Computed values

With r²SCAN, we obtain for Mg2AgSn (P21/m) an ε1 at 633 nm of -5.8 and an imaginary permittivity ε″ at 633 nm of 25.
With r²SCAN, we obtain for HfZn3 (P63/mmc) an ε1 at 633 nm of -2.6 and an imaginary permittivity ε″ at 633 nm of 20.
Calculations on SrAg6P2 (P4/mmm) with r²SCAN yield an ε1 at 633 nm of 0.94 and an imaginary permittivity ε″ at 633 nm of 11.
With r²SCAN, we obtain for NbNiAu (C2/m) an ε1 at 633 nm of 4.0 and an imaginary permittivity ε″ at 633 nm of 26.
With r²SCAN, we obtain for LaIrIn4 (Pmma) an ε1 at 633 nm of 3.1 and an imaginary permittivity ε″ at 633 nm of 30.
With r²SCAN, we obtain for Y6Ga2Al (Immm) an ε1 at 633 nm of -1.3 and an imaginary permittivity ε″ at 633 nm of 17.
Calculations on Sr2Au4In3Ga (P-4m2) with r²SCAN yield an ε1 at 633 nm of -16 and an imaginary permittivity ε″ at 633 nm of 16.
Calculations on ScHfNiCu (F-43m) with r²SCAN yield an ε1 at 633 nm of 0.51 and an imaginary permittivity ε″ at 633 nm of 8.8.
With r²SCAN, we obtain for Pd2CuGe4 (R-3m) an ε1 at 633 nm of -10 and an imaginary permittivity ε″ at 633 nm of 22.
With r²SCAN, we obtain for PaPuP2 (R-3m) an ε1 at 633 nm of 3.2 and an imaginary permittivity ε″ at 633 nm of 14.
Calculations on ZrNi2Ga2 (P4/nmm) with r²SCAN yield an ε1 at 633 nm of -1.9 and an imaginary permittivity ε″ at 633 nm of 15.
Calculations on LaSbAs2 (Cm) with r2SCAN+rVV10 yield an ε1 at 633 nm of 12 and an imaginary permittivity ε″ at 633 nm of 19.